DFT results

NiAgCu2(010) slab (No. 11), thickness t = 7.9 Å by DFT-PBEsol (remark: doubtful) -> electronic DOS in a window of about ±0.2 eV centered on the Fermi energy 0.537 states/eV per atom
VAu4(110) slab (No. 87), thickness t = 13.8 Å by rSCAN -> theoretical band gap 0.0 eV
ScTaInC (No. 187), V_Sc^0 center, 32-atom simulation cell, with respect to the elemental phases by DFT-PBEsol -> energy of formation 4.5 eV
WMo2Si6(001) slab (No. 21), thickness t = 13.2 Å by optB86b-vdW -> vacuum work function 4.4 eV
diamond-cubic Ge, As_Ge center, 1 out of 32 by DFT-r2SCAN -> electronic DOS in a window of about ±0.4 eV centered on the Fermi energy 0.178 states/eV per atom
Zn5S2Te3 (R3m), (11-20) surface, 6.1 Å film by DFT (LDA) (remark: doubtful: it includes the strain energy of another functional's geometry) -> surface energy 0.4 J/m2
HfZrMo2C4 (C2/m), (010) surface, 6.3 Å film by DFT-PBE (remark: doubtful: it includes the strain energy of another functional's geometry) -> surface energy 2.8 J/m2
rutile-type SiO2(001) slab, thickness t = 4.0 Å by HSE06@PBE -> electron affinity χ 4.6 eV; vs measured: SiO2 (amorphous): electron affinity 0.9 eV (298 K)
Zr2As3Se (No. 99), V_As^0 center (8-fold site), 24-atom simulation cell by optB88-vdW -> electronic DOS in a window of about ±0.4 eV centered on the Fermi energy 0.268 states/eV per atom
Fe2Co3Ni3 (No. 115), Al_Co center (next to 4 Co, 4 Fe and 4 Ni), dopant: Al, 8.33% by DFT-PBE -> electronic DOS in a window of about ±0.4 eV centered on the Fermi energy 0.823 states/eV per atom, spin polarization near the Fermi level -48.59 %, net magnetic moment of the simulation cell (spin only) 45.1 Bohr magnetons, largest single-site spin moment (m_max) 2.757 Bohr magnetons
GeAsSe, Ge_As^0 center in a sheet, 24-atom simulation cell by DFT-PBEsol -> electron affinity χ 4.9 eV
InAl2PAs2 (Imm2), (100) surface, 6.1 Å film by PBE+D3(BJ) (remark: doubtful: it includes the strain energy of another functional's geometry) -> surface energy 0.9 J/m2
Ti2O3(0001) slab (No. 167), thickness t = 6.9 Å by DFT-PBE (remark: doubtful: it includes the strain energy of another functional's geometry) -> surface energy 1.6 J/m2
diamond-cubic Sn(110) slab, 4.7-Å-thick slab passivated with hydrogen by DFT (LDA) -> theoretical E_g^dir 1.582 eV; vs measured: bulk Sn (α, Fd-3m): band gap 0.0 eV (0 K)
PdAu3, slab cut parallel to the (111) plane, roughly 9 Å in thickness, outermost Au sites occupied by Cu by DFT-PBEsol -> vacuum work function 4.7 eV
SiC (Pmma), (100) surface, 6.0 Å film by DFT-PBEsol -> surface energy 2.0 J/m2; vs measured: SiC (phase not stated): mean surface energy 2.8 J/m² (ceramic)
CoWP (Pnma), Hf substituting for W, 1 in 8 by DFT-r2SCAN -> lattice constant a 5.848 Å, unit-cell parameter b 3.685 Å, lattice parameter c 6.739 Å, mean distance between the dopant and its 15 nearest neighbours 2.780 Å, volume change per atom 1.164 %
ThGeO4(001) slab (No. 88), thickness t = 14.3 Å by r2SCAN+D3(BJ)-ATM -> ionisation energy 7.0 eV
Cu2NiSn (Pmmn), (100) surface, 8.6 Å film by DFT-PBEsol -> surface energy 1.2 J/m2
In5P4Sb (No. 119) by DFT-PBEsol -> lattice constant a 4.251 Å, lattice parameter c 29.97 Å
NiO8ICl (No. 146) by DFT-r2SCAN (remark: doubtful: it includes the strain energy of another functional's geometry) -> ΔH_f -0.2 eV/atom
anti-rutile Ti2N(001) slab, thickness t = 6.1 Å by PET-MAD-S 1.6 (machine-learned potential) -> surface energy 2.9 J/m2
WMoSSe3 (No. 8), Mo_i^0 center, 24-atom simulation cell, with respect to the elemental phases by r2SCAN+D3(BJ) (remark: doubtful: it includes the strain energy of another functional's geometry) -> energy of formation 3.2 eV
In2GaN3(100) slab (No. 36), thickness t = 10.4 Å by DFT-PBE -> surface energy 1.4 J/m2